Simulation summary

compound; system; method; remark; size of its energy difference between the two domains [eV]
vacancy of O at the head-to-tail 90° domain wall on (011) in polar orthorhombic (Pca21) HfO2; a twin that exchanges b and c, by the operation (a,c,b), charge 0, defect at (0.25, 0.75, 0.25) of the non-polar parent's cell, O site 3-fold in one domain and 4-fold in the other, one defect per 74 Å² of wall; PBEsol on r2SCAN+rVV10 geometries; not checked against measurements; 0.259
Al on the Zr sublattice at the 180° domain boundary on (100) in polar orthorhombic ZrO2 (Pca2_1, No. 29); tetragonal motif maintained across the boundary, polar layers not offset, defect with charge -1 at (0, 0, 0) in the paraelectric parent cell, 51 Å² of boundary per defect; PBEsol on r2SCAN+rVV10 geometries; "not checked against measurements; uncorrected for its images' field, which can attract the wall"; 0.006